Ba8Bi4O17 (Cm)
functional: DFT (r2SCAN)
per-atom electron population of the occupied O(2p) states: 5.2
centroid of the occupied O 2p PDOS (E_VBM = 0): -2.23 eV

Pb2GeCl6 (P21/c)
functional: r²SCAN+rVV10
per-atom electron population of the occupied Cl(3p) states: 5.4
centroid of the occupied Cl 3p PDOS (E_VBM = 0): -2.61 eV

YbSiO3 (Pm-3m)
functional: DFT (r2SCAN)
per-atom electron population of the occupied Yb(5d) states: 0.8
occupied Yb 5d band center relative to the Fermi level: -8.01 eV
per-atom electron population of the occupied Yb(4f) states: 13.7
occupied Yb 4f band center relative to the Fermi level: -0.14 eV
per-atom electron population of the occupied Si(3p) states: 0.6
occupied Si 3p band center relative to the Fermi level: -10.71 eV

Ga4MnHgS8 (P-4)
functional: DFT (r2SCAN)
per-atom electron population of the occupied Ga(4p) states: 1.7
per-atom electron population of the occupied S(3p) states: 4.7
centroid of the occupied S 3p PDOS (E_VBM = 0): -2.40 eV

UPa2Rb3As6 (C2/m)
functional: r²SCAN+rVV10
per-atom electron population of the occupied U(5f) states: 2.8
centroid of the occupied U 5f PDOS (E_VBM = 0): -0.47 eV
per-atom electron population of the occupied As(4s) states: 1.5
centroid of the occupied As 4s PDOS (E_VBM = 0): -9.25 eV
per-atom electron population of the occupied As(4p) states: 3.7
centroid of the occupied As 4p PDOS (E_VBM = 0): -1.30 eV

NiLaP (P63/mmc)
functional: DFT (r2SCAN)
per-atom electron population of the occupied La(5d) states: 2.2
per-atom electron population of the occupied La(4f) states: 0.2
occupied La 4f band center relative to the Fermi level: -1.97 eV
per-atom electron population of the occupied Ni(3d) states: 8.9
occupied Ni 3d band center relative to the Fermi level: -1.89 eV
per-atom electron population of the occupied P(3p) states: 3.9

ordered Cs0.25Li0.75Cl (Cmcm)
functional: DFT (r2SCAN)
per-atom electron population of the occupied Cs(5p) states: 6.0
centroid of the occupied Cs 5p PDOS (E_VBM = 0): -6.02 eV
per-atom electron population of the occupied Cl(3p) states: 5.8
centroid of the occupied Cl 3p PDOS (E_VBM = 0): -1.17 eV

PdSiSe (Pca21)
functional: DFT (r2SCAN)
per-atom electron population of the occupied Pd(4d) states: 9.0
centroid of the occupied Pd 4d PDOS (E_VBM = 0): -3.81 eV
per-atom electron population of the occupied Si(3p) states: 2.4
centroid of the occupied Si 3p PDOS (E_VBM = 0): -3.50 eV
per-atom electron population of the occupied Se(4p) states: 4.4
centroid of the occupied Se 4p PDOS (E_VBM = 0): -3.35 eV

GaCaSbO5 (C2/c)
functional: DFT (r2SCAN)
per-atom electron population of the occupied Sb(5p) states: 1.1
centroid of the occupied Sb 5p PDOS (E_VBM = 0): -4.45 eV
per-atom electron population of the occupied O(2p) states: 5.1
centroid of the occupied O 2p PDOS (E_VBM = 0): -2.05 eV

C6H4Cl2O2 (P21/c)
functional: r²SCAN+rVV10
per-atom electron population of the occupied Cl(3p) states: 5.0
centroid of the occupied Cl 3p PDOS (E_VBM = 0): -3.60 eV

W2CrKO8 (P-3m1)
functional: r²SCAN+U
per-atom electron population of the occupied K(3p) states: 6.0
centroid of the occupied K 3p PDOS (E_VBM = 0): -11.60 eV
per-atom electron population of the occupied Cr(3d) states: 4.0
centroid of the occupied Cr 3d PDOS (E_VBM = 0): -2.23 eV
per-atom electron population of the occupied W(5d) states: 3.1
centroid of the occupied W 5d PDOS (E_VBM = 0): -4.29 eV

C13H11BrN2O (P-1)
functional: r²SCAN+rVV10
per-atom electron population of the occupied N(2p) states: 3.5
centroid of the occupied N 2p PDOS (E_VBM = 0): -3.83 eV
per-atom electron population of the occupied Br(4p) states: 5.0
centroid of the occupied Br 4p PDOS (E_VBM = 0): -2.57 eV

InAg4Ba5 (P4/mmm)
functional: DFT (r2SCAN)
per-atom electron population of the occupied Ba(5p) states: 6.0
occupied Ba 5p band center relative to the Fermi level: -14.33 eV
per-atom electron population of the occupied Ag(4d) states: 9.9
occupied Ag 4d band center relative to the Fermi level: -4.86 eV
per-atom electron population of the occupied In(5s) states: 1.7
occupied In 5s band center relative to the Fermi level: -4.95 eV

Cs2TeS4 (C2/m)
functional: r²SCAN+rVV10
per-atom electron population of the occupied S(3p) states: 4.5
centroid of the occupied S 3p PDOS (E_VBM = 0): -2.95 eV

IrCo2Ti3 (P4/mmm)
functional: DFT (r2SCAN)
per-atom electron population of the occupied Ti(3d) states: 2.9
occupied Ti 3d band center relative to the Fermi level: -2.58 eV
per-atom electron population of the occupied Co(3d) states: 7.7
occupied Co 3d band center relative to the Fermi level: -2.77 eV
per-atom electron population of the occupied Ir(5d) states: 8.0
occupied Ir 5d band center relative to the Fermi level: -4.08 eV

SnPd6Ca5 (Immm)
functional: DFT (r2SCAN)
per-atom electron population of the occupied Pd(4d) states: 9.6
occupied Pd 4d band center relative to the Fermi level: -2.88 eV
per-atom electron population of the occupied Sn(5s) states: 1.5
occupied Sn 5s band center relative to the Fermi level: -7.75 eV
per-atom electron population of the occupied Sn(5p) states: 3.1
occupied Sn 5p band center relative to the Fermi level: -3.23 eV

Pt6PdSb (P4/mmm)
functional: DFT (r2SCAN)
per-atom electron population of the occupied Pd(4d) states: 9.3
occupied Pd 4d band center relative to the Fermi level: -2.57 eV
per-atom electron population of the occupied Pt(5d) states: 9.0
occupied Pt 5d band center relative to the Fermi level: -3.30 eV
per-atom electron population of the occupied Sb(5s) states: 1.6
occupied Sb 5s band center relative to the Fermi level: -10.48 eV

SnIn4ZrMg2 (I4/mmm)
functional: DFT (r2SCAN)
per-atom electron population of the occupied Sn(5s) states: 1.6
occupied Sn 5s band center relative to the Fermi level: -6.62 eV
per-atom electron population of the occupied Sn(5p) states: 2.6
occupied Sn 5p band center relative to the Fermi level: -3.69 eV

CdPd2Ce2 (P4/mbm)
functional: DFT (r2SCAN)
per-atom electron population of the occupied Ce(5d) states: 2.3
occupied Ce 5d band center relative to the Fermi level: -2.20 eV
per-atom electron population of the occupied Ce(4f) states: 1.2
occupied Ce 4f band center relative to the Fermi level: -0.35 eV
per-atom electron population of the occupied Pd(4d) states: 9.2
occupied Pd 4d band center relative to the Fermi level: -3.43 eV

SnCo4S8 (F-43m)
functional: DFT (r2SCAN)
per-atom electron population of the occupied Co(3d) states: 7.7
centroid of the occupied Co 3d PDOS (E_VBM = 0): -1.45 eV
per-atom electron population of the occupied Sn(5s) states: 1.2
centroid of the occupied Sn 5s PDOS (E_VBM = 0): -8.64 eV
per-atom electron population of the occupied Sn(5p) states: 1.9
per-atom electron population of the occupied S(3p) states: 4.5

Cd2Sb3Br (C2/c)
functional: r²SCAN+rVV10
per-atom electron population of the occupied Cd(4d) states: 10
centroid of the occupied Cd 4d PDOS (E_VBM = 0): -8.47 eV
per-atom electron population of the occupied Sb(5s) states: 1.8
centroid of the occupied Sb 5s PDOS (E_VBM = 0): -8.83 eV
per-atom electron population of the occupied Sb(5p) states: 3.6
centroid of the occupied Sb 5p PDOS (E_VBM = 0): -2.18 eV

GaMg15 (P-6m2)
functional: DFT (r2SCAN)
per-atom electron population of the occupied Ga(4s) states: 1.8
occupied Ga 4s band center relative to the Fermi level: -6.06 eV
per-atom electron population of the occupied Ga(4p) states: 3.6
occupied Ga 4p band center relative to the Fermi level: -2.61 eV

U2Tl2Se5 (Cmce)
functional: r²SCAN+rVV10
per-atom electron population of the occupied Se(4p) states: 4.4
centroid of the occupied Se 4p PDOS (E_VBM = 0): -2.53 eV

ordered Hf0.5Zr4.5Al (P4/mmm)
functional: DFT (r2SCAN)
per-atom electron population of the occupied Hf(5d) states: 2.9
occupied Hf 5d band center relative to the Fermi level: -1.47 eV
per-atom electron population of the occupied Zr(4d) states: 3.1
occupied Zr 4d band center relative to the Fermi level: -1.49 eV
per-atom electron population of the occupied Al(3p) states: 2.4
occupied Al 3p band center relative to the Fermi level: -2.24 eV